Calculated properties

crystal & symmetry & system & functional & result \\
\hline
Y3Ag3Al7Ge & P1 & far pair & r2SCAN+SOC & density of electronic states g(E) within roughly 0.4 eV on either side of the Fermi level 0.368 states/eV per atom \\
Y4AlSe2 & P2_1/m, #11 & - & HSE06 & density of electronic states g(E) within roughly 0.4 eV on either side of the Fermi level 0.548 states/eV per atom \\
LaPd2Al4Si & P4/nmm, #129 & - & PBEsol & density of electronic states g(E) within roughly 0.4 eV on either side of the Fermi level 0.361 states/eV per atom \\
Sc5CN4 & I4/m, #87 & - & rev-vdW-DF2 & density of electronic states g(E) within roughly 0.4 eV on either side of the Fermi level 0.295 states/eV per atom \\
Y4As3Sb & Cmmm, #65 & - & vdW-DF-C09 & density of electronic states g(E) within roughly 0.4 eV on either side of the Fermi level 0.135 states/eV per atom \\
Pt5Pd2Zn & Pbam & - & PBEsol & density of electronic states g(E) within roughly 0.4 eV on either side of the Fermi level 1.092 states/eV per atom \\
IrPdNi2Si2 & P4mm, #99 & - & HSE06 & density of electronic states g(E) within roughly 0.4 eV on either side of the Fermi level 0.264 states/eV per atom \\
ScZrSi & P-62m & - & OFR2 & density of electronic states g(E) within roughly 0.4 eV on either side of the Fermi level 1.046 states/eV per atom \\
La2AlSi & Pmc2_1, #26 & Al(La)^{×} (7-fold site), 32-site supercell & HSE06 & density of electronic states g(E) within roughly 0.4 eV on either side of the Fermi level 0.631 states/eV per atom \\
CaZnGe & P31m, #157 & Ca(Ge)^{×} (3-fold site), 27-site supercell & HSE06 & density of electronic states g(E) within roughly 0.4 eV on either side of the Fermi level 0.206 states/eV per atom \\
Sc3AlN2 & P63/mmc & S substituting for N, 1 in 16 & vdW-DF2 & density of electronic states g(E) within roughly 0.4 eV on either side of the Fermi level 0.368 states/eV per atom \\
TaW2Mo2Si10 & I4/mmm, #139 & Sn(Si) (next to 5 Si, 1 Ta and 4 W), dopant: Sn, 2.5% & HSE06 & density of electronic states g(E) within roughly 0.4 eV on either side of the Fermi level 0.128 states/eV per atom \\
Mg2PtPd & Cmmm & Au substituting for Pt, 25% Au & HSE06 & density of electronic states g(E) within roughly 0.4 eV on either side of the Fermi level 0.215 states/eV per atom \\
Pt9Pd2Au & P4/mmm, #123 & - & SCAN+rVV10 & density of electronic states g(E) within roughly 0.4 eV on either side of the Fermi level 1.387 states/eV per atom \\
TaWMo3 & I4mm & - & r2SCAN+SOC & density of electronic states g(E) within roughly 0.4 eV on either side of the Fermi level 0.400 states/eV per atom \\
BaPt2Cd4 & P4_2/mnm, #136 & Ag(Cd), sublattice concentration 1/16 & HSE06 & density of electronic states g(E) within roughly 0.4 eV on either side of the Fermi level 0.292 states/eV per atom \\
CaMg8Y3 & P3m1, #156 & Ti(Y) (next to 3 Ca, 12 Mg and 1 Y), sublattice concentration 1/9 & HSE06 & density of electronic states g(E) within roughly 0.4 eV on either side of the Fermi level 0.710 states/eV per atom; spin polarisation of the electronic states near the Fermi level 0.97 %; highest spin moment of any atom 2.244 μ_B \\
ScPdAuAg & I-4m2 & - & r2SCAN & density of electronic states g(E) within roughly 0.4 eV on either side of the Fermi level 0.393 states/eV per atom \\
CaCu4In & F-43m, #216 & Sr(Ca), sublattice concentration 1/4 & PBEsol & density of electronic states g(E) within roughly 0.4 eV on either side of the Fermi level 0.435 states/eV per atom \\
Sr3RhN3 & P6_3/m, #176 & - & r2SCAN+SOC & density of electronic states g(E) within roughly 0.4 eV on either side of the Fermi level 0.563 states/eV per atom \\
NbSn3S8 & - & sheet & SOGGA & density of electronic states g(E) within roughly 0.4 eV on either side of the Fermi level 0.219 states/eV per atom \\
delta-Pd2Al3 & P-3m1 & In substituting for Pd, 1 in 18 & MS0 & density of electronic states g(E) within roughly 0.4 eV on either side of the Fermi level 0.218 states/eV per atom \\
SrAu2Al2 & P4/nmm, #129 & Al(Au)^{×} (5-fold site), 40-site supercell & HSE06 & density of electronic states g(E) within roughly 0.4 eV on either side of the Fermi level 0.377 states/eV per atom \\
ScZrIrAg & F-43m, #216 & Sc(Ag)^{×}, 32-site supercell & r2SCAN+SOC & density of electronic states g(E) within roughly 0.4 eV on either side of the Fermi level 0.781 states/eV per atom \\